DFT results

Within PBE, Co2 Cu1 (space group P-3m1, No. 164) is found to have an in-plane Drude plasma frequency of 6.486 eV, an intraband plasma energy for polarisation parallel to the c axis of 5.831 eV, an orientation-averaged ρλ product of 7.734 10⁻¹⁶ Ω m², an in-plane ρλ product of 6.990 10⁻¹⁶ Ω m², a ρλ product along [001] of 9.825 10⁻¹⁶ Ω m² and a Voigt-Reuss-Hill Poisson ratio ν_VRH of 0.299.
vanadium(II) selenide (VSe) (space group P63/mmc, No. 194) was studied in PBE (remark: not the ground state; doubtful), where its in-plane Drude plasma frequency equals 2.114 eV and its in-plane ρλ product equals 39.01 10⁻¹⁶ Ω m².